C2/c GdNbO4(010) on Pmc21 InGaN2(010) [wurtzite (10-10)] | r2SCAN+rVV10 | ideal work of separation 1.74 J m-2 | shortest nearest-neighbour distance across the interface 2.14 Å | interface dipole (ID) -0.00366 eV
Fd-3m Ge(100) on P63/mmc MoSe2(0001) | r2SCAN+rVV10 | ideal work of separation 0.462 J m-2 | shortest nearest-neighbour distance across the interface 2.76 Å | interface dipole (ID) -0.0743 eV
film of InAs(110) on Bi₄Si₃O₁₂(110) | r2SCAN+rVV10 | ideal work of separation 0.445 J m-2 | shortest nearest-neighbour distance across the interface 2.08 Å | interface dipole (ID) 0.429 eV
film of SiC(110) (F-43m) on SnTe(110), fit 4 | r2SCAN+rVV10 | ideal work of separation 1.20 J m-2 | shortest nearest-neighbour distance across the interface 2.24 Å | interface dipole (ID) 0.576 eV